DFT results

With HSE06 ΔSCF on r2SCAN+rVV10 geometries, we obtain for a surface Al atom (bonded to 3 O, and to C of the adsorbate; 0.4 Å above the adsorbate-free surface's top heavy atom) beside intact adsorbed GaEt3 on Al2O3(0001) (α phase, clean surface) (adsorbed at an areal density of 0.73/nm²) (remark: its lab check passed, but had no case like this; its calibration, in a metal, may not carry over; at best metastable, as a reacted form is lower) an Al 2p3/2 BE (vs. E_vac of the adsorbate-free surface, one-point calibration to experiment) of 78.30 eV.
Calculations on one impact of a neutral 14.3 eV Xe atom on clean (111)-oriented platinum surface (configuration of maximum force on the projectile, approach at 45° from perpendicular, extrapolated incoming path passing two first-layer Pt atoms at 0.97 and 1.34 Å, target temperature 0 K) with r2SCAN+rVV10 on r2SCAN geometries (remark: not checked against measurements; one trajectory, not a mean) yield a relative potential energy (reference: substrate at rest, projectile far from the surface) of 6.06 eV.
With scalar-relativistic PBE0, we obtain for an isolated system of one neutral strontium atom and one neutral technetium atom (for the lowest-energy unrestricted determinant found) (remark: unlike r2SCAN's) a net unpaired electron count at an internuclear distance of 0.35 Å of 3.
With DD-RSH-CAM, we obtain for a P-on-Be substitution in bromellite (beryllium monoxide) (remark: a charge may not be stable) a photoluminescence linewidth at 300 K for recombination of a valence-band hole with the defect in charge state 0 of 1.09 eV.
With binary-encounter-Bethe (BEB) theory on Hartree-Fock orbitals with an ωB97M-V threshold, we obtain for gaseous SiBr(NMe2)3 (name: bromotris(dimethylamino)silane) (remark: not checked against measurements) a total cross section for ionization by electron impact at 10 eV of 0.631 Å², a total cross section for ionization by electron impact at 12 eV of 1.87 Å², a total cross section for ionization by electron impact at 15 eV of 4.45 Å², a total cross section for ionization by electron impact at 20 eV of 10.7 Å², a total cross section for ionization by electron impact at 30 eV of 20.2 Å² and a total cross section for ionization by electron impact at 50 eV of 28.1 Å².
With harmonic transition-state theory on optB88-vdW//rev-vdW-DF2, we obtain for the reaction cyclo[CH(O)CHCHCHCH]* → CHCHCHCHCHO* on Ir(111) (remark: the same calculation in rev-vdW-DF2 missed its lab check on barriers) a log10 k_fwd (s⁻¹) at 200 °C of 5.7, a log10 k_fwd (s⁻¹) at 300 °C of 7.1, a log10 k_fwd (s⁻¹) at 400 °C of 8.1 and a 300 °C reverse rate constant, log10(k/s⁻¹) of 6.0.
Calculations on the reaction CHNH2* → CHNH* + H* on Ni/Si-terminated NiSi(010) (axes b < a < c) with r2SCAN+rVV10//rev-vdW-DF2 (remark: not checked against measurements) yield a ΔE_rxn (species adsorbed separately) of -0.25 eV.
With DFT-HSE06, we obtain for the C self-interstitial in 4H-carborundum (total magnetization (μB): 2 for q = 0, 1 for q = -1, metastable minimum for q = -1) (remark: the spin is unsure; such values missed their lab check) a reorganisation energy λ for q = 0, starting at the q = -1 equilibrium geometry of 0.36 eV, a Huang–Rhys factor S for relaxation in charge state 0 from the geometry of charge state -1 of 4.6, a ħω_eff, charge state q = 0, along the 0/-1 configuration coordinate of 70 meV, a reorganisation energy λ for q = -1, starting at the q = 0 equilibrium geometry of 0.33 eV, a Huang–Rhys factor S for relaxation in charge state -1 from the geometry of charge state 0 of 4.2 and a ħω_eff, charge state q = -1, along the 0/-1 configuration coordinate of 68 meV.
Calculations on an O atom (bonded to 3 In; to 3 In and 1 Zn without the defect; 3.37 Å from the defect) at an O vacancy holding one H (charge -1; as H on metal; the missing O was bonded to 1 In, 2 Ga and 1 Zn; nearest metals Ga at 1.3 Å, In at 1.7 Å, Zn at 2.7 Å, Ga at 3.1 Å and Zn at 3.3 Å) in amorphous indium gallium zinc oxide with an atomic ratio of In:Ga:Zn = 2:1:3 with HSE06 on r2SCAN geometries (remark: such values missed their lab check; a learned potential made the glass; metals trap two of the electrons, and in HSE06 such forms are almost never as stable as charge +1) yield an oxygen-17 quadrupolar coupling C_Q of 3.55 MHz.
With transition-state theory with Eckart tunneling on PW6B95-D3(BJ)//ωB97X-D3(BJ), we obtain for the gas-phase abstraction ZrF4 + CH3 → ZrF3 + CH3F (remark: not checked against measurements) a log10 k at 100 °C (high-pressure limit, k in cm³ molecule⁻¹ s⁻¹) of -37.4, a log10 k at 200 °C (high-pressure limit, k in cm³ molecule⁻¹ s⁻¹) of -32.0, a log10 k at 300 °C (high-pressure limit, k in cm³ molecule⁻¹ s⁻¹) of -28.5 and a log10 k at 400 °C (high-pressure limit, k in cm³ molecule⁻¹ s⁻¹) of -26.0.
Calculations on polar orthorhombic (Pca21) Hf0.5Zr0.5O2 with Ti on 6.25% of the cation sites (clamped to the polar phase's (001) plane at +3% biaxial strain, in its own lowest orientation, one quasi-random Hf15Zr15Ti2O64 cell) with r2SCAN+rVV10 yield an effective coordination number around Ti of 5.4, a d_mean(Ti), bond length of 1.977 angstrom, an effective coordination number around Hf of 6.3, a d_mean(Hf), bond length of 2.126 angstrom, an effective coordination number around Zr of 6.4 and a d_mean(Zr), bond length of 2.146 angstrom.
Calculations on one Pt adatom on freestanding intact graphene with the in-plane lattice expanded by 6% biaxially with RPBE on r2SCAN+rVV10 geometries (remark: not checked against measurements) yield a permeation barrier across the sheet, referenced to the landing site of 5.12 eV.
Calculations on TiO2 in the rutile structure with Hf occupying 1 of the Ti sites in 16 formula units (stress-free, space group Fmmm) with r2SCAN+rVV10 (remark: not checked against measurements) yield an average bond length at the Ti sites of 1.957 angstrom, a min. Ti bond length of 1.927 angstrom, an effective number of nearest neighbors around Ti of 6, a largest Ti displacement magnitude u_max from ideal positions of 0.05 angstrom, an average bond length at the Hf sites of 2.053 angstrom and a min. Hf bond length of 2.053 angstrom.
With rev-vdW-DF2, we obtain for diffusion of the Al self-interstitial in bulk Al3Sc (remark: the same calculation in r2SCAN missed its lab check) an activation energy for migration of 0.05 eV.
With ωB97X-D3(BJ), we obtain for gaseous InClBr2⁺ (doublet, cation of: dibromochloroindium) a harmonic vibrational frequency of mode 1 of 6 (ascending order) of 56 cm⁻¹, a harmonic vibrational frequency of mode 2 of 6 (ascending order) of 77 cm⁻¹, a harmonic vibrational frequency of mode 3 of 6 (ascending order) of 126 cm⁻¹, a harmonic vibrational frequency of mode 4 of 6 (ascending order) of 186 cm⁻¹, a harmonic vibrational frequency of mode 5 of 6 (ascending order) of 263 cm⁻¹ and a harmonic vibrational frequency of mode 6 of 6 (ascending order) of 460 cm⁻¹.
Calculations on the ligand transfer F* + Zn(CH3)2 → CH3* + ZnF(CH3), which hands CH3 to a top Hf atom (originally bonded to 5 F and 3 O) on fluorinated monoclinic HfO2(-111), with 18.3 F per nm² (1.31 nm² cell) with r2SCAN+rVV10 (remark: the starting site has a lower form; the surface is metastable, as it has a lower form) yield a transition-state Bader charge of the reacting Hf atom of 2.74 e, a transition-state Bader charge of the reacting F atom of -0.73 e, a transition-state Bader charge of the reacting Zn atom of 1.04 e and a transition-state Bader charge of the reacting C atom of -0.55 e.